First-principles data

[DD-RSH-CAM] 4H-SiC [P63mc], La on C's site, on the 2b site with 4 Si neighbours at a mean 1.88 Å (remark: less sure for a partly filled d or f shell; a charge may not be stable; this method missed its lab check): trap level E_t − E_v (2+/+) = 1.83 eV, trap depth E_c − E_t (2+/+) = 1.51 eV, trap level E_t − E_v (+/0) = 2.07 eV, trap depth E_c − E_t (+/0) = 1.26 eV
[ωB97X-D3(BJ)] encounter complex for gas-phase conversion of AlF₃ and Zn(C₂H₅)₂ into Al(C₂H₅)F₂ and Zn(C₂H₅)F by ligand exchange, multiplicity: singlet: Zn-F internuclear distance for the bond formed in going from reactants to products = 2.66 Å, zinc-fluorine bond order from Mayer analysis for the bond that the reaction forms = 0.07
[HSE06 on r2SCAN+rVV10 geometries] rocksalt-structured GaN with substitutional Sc at a cation fraction of 16.7%, fully relaxed Ga₄₀Sc₈N₄₈ supercell, one special quasi-random structure (remark: the same calculation in r2SCAN+rVV10 missed its lab check): E − E_wz = 658.9 meV per formula unit
[r2SCAN-D4//ωB97X-D3(BJ)] gaseous SiCpH3, name: (cyclopentadienyl)silane (remark: not checked against measurements): VIE = 8.33 eV, adiabatic IP = 7.99 eV
[r2SCAN with spin–orbit coupling] Sr₃Au₂ [R3̄], cell and coordinates from the r²SCAN meta-GGA: average Fermi velocity = 2.85 ×10⁵ m/s
[scalar-relativistic r2SCAN] free pair of neutral gallium and krypton atoms, positive sign corresponds to δ+ on Kr, lowest electronic state obtained: dipole moment at R = 0.25 Å = 0.06 D, dipole moment at R = 0.3 Å = 5.19 D, dipole moment at R = 0.35 Å = 4.80 D, dipole moment at R = 0.4 Å = 3.72 D, dipole moment at R = 0.45 Å = 2.15 D, dipole moment at R = 0.5 Å = 1.41 D
[transition-state theory on rev-vdW-DF2//r2SCAN+rVV10] amorphous HfO₂ surface with an OH density of 6.7 nm⁻², reaction O-[C3H9Si]* + Hf(NMe2)4 → O-Hf(NMe2)3* + [C3H9Si]NMe2 (Hf(NMe2)4 = tetrakis(dimethylamido)hafnium) at a full inhibitor layer of methoxytrimethylsilane (bound by SiMe3(OMe) + H* → SiC3H9* + CH4O; 2.5 per nm²), less one molecule per cell,, 1.19 nm² supercell, gas pressure 10 Pa (remark: not checked against measurements; one patch of a glass that a learned potential made; with estimated vibrations): lg(k/s⁻¹) for the reaction starting from the adsorbed state, 250 °C = -7.2
[transition-state theory on rev-vdW-DF2//r2SCAN+rVV10] Si₀.₂₅Ge₀.₇₅(001)-(2×1), H-covered, reaction H* + H* → H2(g) (recombinative desorption) at the two atoms of one dimer (Si-H and Si-H), in-plane supercell area 2.51 nm² (remark: r2SCAN+rVV10 missed its lab check on barriers; one random arrangement of the alloy): log10[k(300 °C)/s⁻¹] = -7.3, log10[k(400 °C)/s⁻¹] = -4.2, log10[k(500 °C)/s⁻¹] = -1.9
[hybrid DFT (HSE06)] wurtzite AlN [P63mc], As on N's site, charge +3, spin 1/2, about C1 symmetry, nucleus: Al with 4 N at 1.86 to 1.91 Å, 4.96 Å from the atom with the most spin (remark: the isotropic part lacks core polarization): isotropic ²⁷Al HFCC = 8.27 MHz, ²⁷Al anisotropic hyperfine constant b (A∥ = a + 2b) = 2.01 MHz
[DD-PBE0] V_O in a-In-Ga-Zn-O (In:Ga:Zn = 10:1:1) (remark: a learned potential made the glass; not checked against measurements; leaves out sites that trap nothing; some of its traps are shallow in r2SCAN, and may ionise in a larger cell): standard deviation among sites of the thermodynamic charge transition level (+2/0) = 0.42 eV, σ of ε(+2/0) over sites, after any downhill hop at each charge = 0.32 eV, std. dev. over sites of the (+2/0) charge-state transition level, both charges at a fixed site = 0.34 eV
[r2SCAN on r2SCAN+rVV10 geometries] hydroxylated α-Al2O3(0001), with 15.3 bridging OH per nm², Ti atom (in Cl2Ti; bonded to 2 Cl, and to 3 O of the surface) of the adsorbed product of the step O-H* + O-TiCl3* → (O)2TiCl2* + HCl (earlier: TiCl4 binds at O-H and loses Cl as HCl), coverage 0.73 per nm² (remark: the product may have lower forms): Ti Bader charge (ground state) = 2.16 e
[r2SCAN+rVV10] clean NiSi(010) slab (Miller indices referred to the Pnma cell with b shortest), C atom (in CH3; bonded to 3 H, and to Si of the surface) of reacted AlMeCl2 (split into AlCl2 (on Ni and Si) and CH3 (on Si)), surface coverage 0.89 nm⁻² (remark: the thin slab distorts; the surface is metastable, as it has a lower form; other products may be lower): bond distance R(C–H) = 1.09 Å, adsorbate–surface C–Si bond length = 1.89 Å, height along the surface normal, measured from the adsorbate-free slab's topmost heavy atom = 1.9 Å
[r2SCAN-D4//PBE0-D3(BJ)] gas-phase reaction Ti(CH3)2Cp2 → Ti(CH2)Cp2 + CH4 (remark: the same calculation in ωB97M-V missed its lab check on main-group barriers): enthalpy of activation at 298 K for a single step = 119.0 kJ mol⁻¹
[HISS] alpha-quartz SiO2 [P3221], Os on Si's site, net spin 1 μB at charge +1 and 0 μB at charge 0 (remark: the spin is unsure; such values missed their lab check): vertical emission energy for radiative electron capture at charge state +1 = 4.14 eV, optical ionization energy (vertical) for electron detrapping from charge 0 = 6.53 eV, vertical transition energy for radiative hole capture, initial charge state 0 = 2.44 eV, vertical photoionization energy for hole emission from charge state +1 = 4.84 eV
[r2SCAN with semicore states] a-InGaZnO₄ at a low density of 5.24 g/cm³, Ga atom (bonded to 4 O at 1.81 to 1.88 Å) (the 2nd highest in coupling of 4 such), melt-quench model no. 3, without defects (remark: such values missed their lab check; a learned potential made the glass): ⁷¹Ga NMR quadrupolar coupling parameter C_Q = -9.9 MHz
[r2SCAN+rVV10] m-ZrO₂ (011) slab in vacuum (P21/c, 6 cation layers), adsorbate-free (remark: not checked against measurements): ⟨d_bond⟩ in cation layer 1 from the surface (both faces averaged) = 2.077 Å, ⟨d_bond⟩ in cation layer 2 from the surface (both faces averaged) = 2.139 Å, ⟨d_bond⟩ in cation layer 3 from the surface (both faces averaged) = 2.143 Å
[ωB97M-V//ωB97X-D3(BJ)] gas-phase dissociation AlH(SiMe3)⁺ → Al(SiMe3) + H⁺ (remark: not checked against measurements): 0 K dissociation energy = 9.80 eV
[r2SCAN+rVV10//rev-vdW-DF2] reaction Ir(hfac)* + O* → Ir* + CF3C(O)2CHC(CF3)O* on Ir(211), hfac: hexafluoroacetylacetonate (remark: the same calculation in rev-vdW-DF2 missed its lab check; the barrier may be too low, as DFT didn't follow the whole path; a much lower path may exist): transition-state energy relative to the separately adsorbed reactants = 2.09 eV
[PBE0-D3(BJ)] gas-phase reaction HMe-amd → CH3NC(CH3)NH + CH3, HMe-amd: N,N'-dimethylacetamidine (remark: not checked against measurements): ΔH_r(T = 298 K) = 324.0 kJ mol⁻¹, molar reaction entropy at 298 K, 1 bar = 161 J/(mol K)
[r2SCAN+rVV10] a free-standing (211) film of 5 cation layers cut from antipolar orthorhombic (Pbca) Hf0.5Zr0.5O2, indexed on a 10.0 × 5.2 × 5.1 Å cell, Hf and Zr in alternate planes, with 4 H2O taken up on each face per 90 Å² cell (remark: not checked against measurements; sensitive to the arrangement of H): interlayer relaxation between cation layers 1 and 2 relative to the bulk (numbered from the surface with the higher vacuum level) = 0.6 %, interlayer relaxation between cation layers 2 and 3 relative to the bulk (numbered from the surface with the higher vacuum level) = 0.1 %, interlayer relaxation between cation layers 3 and 4 relative to the bulk (numbered from the surface with the higher vacuum level) = 0.1 %, interlayer relaxation between cation layers 4 and 5 relative to the bulk (numbered from the surface with the higher vacuum level) = -0.3 %
[PBEsol (partly with r2SCAN force constants) + T-matrix and Boltzmann transport] rock salt MgO, point defect Er_{Mg}, net charge +1 per defect, number density 1 x 10^20/cm^3, scattering by free charge carriers excluded (remark: the same calculation in r2SCAN missed its lab check on dopants that give free carriers; the defect's scattering is probably a little low): mode-averaged phonon-defect scattering rate at 2 THz with only the interatomic force constants (IFCs) perturbed = 0.066 ns⁻¹, mode-averaged phonon-defect scattering rate at 3 THz with only the interatomic force constants (IFCs) perturbed = 0.48 ns⁻¹, mode-averaged phonon-defect scattering rate at 4 THz with only the interatomic force constants (IFCs) perturbed = 2.0 ns⁻¹, mode-averaged phonon-defect scattering rate at 6 THz with only the interatomic force constants (IFCs) perturbed = 13 ns⁻¹, mode-averaged phonon-defect scattering rate at 8 THz with only the interatomic force constants (IFCs) perturbed = 74 ns⁻¹, mode-averaged phonon-defect scattering rate at 12 THz with only the interatomic force constants (IFCs) perturbed = 180 ns⁻¹
[DFT (LDA)] TiO₂ (anatase, 8 f.u. cell, 1 Hf in place of Ti), (101) film at +2% biaxial strain, space group P1, the ideal anatase cell's axes, single domain at 0 K and fixed strain (remark: the same calculation in r2SCAN+rVV10 missed its lab check; the cell is polar, so this may be a frozen ferroelectric's response): smallest eigenvalue of the static dielectric tensor = 25.6, middle eigenvalue of the static dielectric tensor = 51.0, max. principal static k-value = 318
[HSE06 on r2SCAN geometries] Ge [Fd3̄m], coherent twin boundary on (111) (remark: not checked against measurements): fault energy per unit area = 31.5 mJ/m²
[RPBE on r2SCAN geometries] Ru [P6₃/mmc], W diffusion by exchange with a vacancy, on the Ru sublattice, in a pair with one Ru vacancy (remark: not checked against measurements): migration energy for three-dimensional diffusion = 2.14 eV, highest saddle-point energy for solute jumps, relative to the most stable solute–vacancy pair = 1.68 eV, vacancy–solute binding energy, positive for attraction = 0.01 eV
[r2SCAN+rVV10//rev-vdW-DF2] MoNF₅* dissociation to MoNF₄* and F* on the Mo/N termination of β-Mo₂N(001) (remark: the same calculation in rev-vdW-DF2 missed its lab check; may include the slab's own magnetism): activation barrier relative to the adsorbed reactant = 0.59 eV
[r2SCAN-D4//ωB97X-D3(BJ)] the gas-phase dissociation Si(SiH3)F2 → Si(SiH3)F + F (remark: not checked against measurements): bond dissociation energy at 0 K = 5.66 eV
[r2SCAN + defect scattering theory] Mo₃Al [Pm3̄n], point defect Mg_{Al} (remark: not checked against measurements): specific residual resistivity (dilute limit) = 0.927 μΩ cm per at.%
[r2SCAN+rVV10] HfAl₂O₅ in non-crystalline form, reaction Al-O + H2O → Al-OH + H-O of one molecule with one Al-O bond, at one 1.73 Å bond picked for a low transition state and for a low product, with the attacked Al bonded to 4 O, and the leaving O to 3 Al at angles of 116° and 125° to the bond, before the molecule comes (remark: a learned potential made the glass): QTAIM charge of the attacked Al center = 2.48 e, net atomic charge of the leaving O from Bader analysis = -1.66 e
[DFT (r2SCAN)] amorphous In-Ga oxide (In:Ga = 1:5), Ga atom (neighbours O at 1.84, 1.86, 1.87 and 1.89 Å; nearest metal Ga at 3.08 Å; 4.4 Å from the defect) at an O vacancy (charge +1; the missing O was bonded to 1 In and 2 Ga; nearest metals Ga at 1.6 Å, Ga at 1.7 Å, In at 2.6 Å, Ga at 3.3 Å and In at 3.7 Å) (remark: a learned potential made the glass; this form is never the stable one in HSE06): local s spin magnetization inside the PAW sphere = 0.005 electrons, p-orbital spin population in the atom's PAW sphere = 0.005 electrons, spin-up minus spin-down d occupation in the atom's PAW sphere = 0.001 electrons
[hybrid DFT (HSE06)] Re-for-Mo substitution in a freestanding 2H-phase MoS₂ monolayer: thermodynamically stable charge state with the Fermi level at mid-gap = 1 e, upper end of the range of stable charges = 1 e, minimum stable charge state = 0.00 e
[CCSD(T)//ωB97X-D3(BJ)] dissociative electron attachment to gas-phase SnBrI₃ yielding I⁻ and SnBrI₂ (remark: not checked against measurements): thermodynamic threshold (T = 0 K) = -0.66 eV
[rev-vdW-DF2//PBE0-D3(BJ)] gas-phase reaction Rh(EtCp)(cod) → Rh(EtCp) + cod, cod: 1,5-cyclooctadiene (remark: not checked against measurements): ΔH_r(T = 298 K) = 390.5 kJ mol⁻¹